Compound, Space group, Case, Theory, Remark, Result
hexagonal CdZn2S2Se, "P63mc, hexagonal", "(10-10) face, d_slab = 6.8 Å", HSE06, -, ionization potential 6.4 eV
monoclinic magnesium metavanadate, "C2/m, monoclinic", "Br on the O site (2-fold site), 1/36 substitution", PBEsol, doubtful: this method may have relaxed the cell to another structure than the given one, lattice constant a 10.02 Å; lattice constant c 6.966 Å; mean distance from the doped site to its nearest neighbour 2.338 Å; change in volume per atom 1.227 %
monoclinic Sc4Te4Se, "C2/m, monoclinic", "(110) face, d_slab = 15.1 Å", r2SCAN, -, mean distance to the nearest neighbour 2.763 Å; distance between the film's outermost nuclei 15.22 Å; shortest distance between two atoms 2.557 Å
tetragonal NbWMo3, "I4mm, tetragonal", "(110) face, d_slab = 6.7 Å", r2SCAN, -, mean distance to the nearest neighbour 2.666 Å; distance between the film's outermost nuclei 4.605 Å; shortest distance between two atoms 2.629 Å
Zr3C2Sn MAX phase, -, "Mo on the Zr site (3-fold site), 1/18 substitution", MS-PBEl, doubtful: it includes the strain energy of another functional's geometry, substitution energy 2.2 eV
orthorhombic Mg4La2IrRh, "Amm2, orthorhombic", "Li on the Mg site (next to 2 Ir, 5 La, 4 Mg and 1 Rh), 1/12 substitution", SCAN+rVV10, doubtful: it includes the strain energy of another functional's geometry, substitution energy 0.5 eV
Mg3RuPd2In2Ge, Amm2, -, r2SCAN, -, formation energy -0.4 eV/atom
tetragonal ZrPdAg, "P4/nmm, tetragonal", "Hf on the Zr site, 1/8 substitution", PBEsol, -, density of states within about 0.4 eV of the Fermi level 0.616 states/eV per atom
tetragonal La2YSb2, "P4/mbm, tetragonal", "neutral vacant La site, pure-element reservoirs, 30-atom supercell", optB88-vdW, doubtful: it includes the strain energy of another functional's geometry, formation energy 2.1 eV
trigonal NiCu5Al4, "P3m1, trigonal", -, PET-OMat-S (machine-learned potential), -, bulk modulus 111 GPa
rhombohedral CaHgI2, "R-3m, rhombohedral", -, PBEsol, doubtful: it relaxed to a cell whose proportions differ from the given one's by over 8%, hole mass (harmonic mean over directions) 0.535 m_e; shear modulus (Hill average) 5.06 GPa; Young's modulus (Hill average) 12.59 GPa; elastic constant C11 20.65 GPa; elastic constant C12 5.14 GPa
cubic CsKSiH6, "F-43m, cubic", "In on the Si site, 1/8 substitution", r2SCAN, -, lattice constant a 8.289 Å; mean distance from the doped site to its 6 nearest neighbours 1.900 Å; change in volume per atom 2.335 %